Ni₉CuSi₂ (P4/mmm, #123); r²SCAN; d ln μ/d ln V of the magnetic moment μ: 1.32; bulk modulus of elasticity: 226 GPa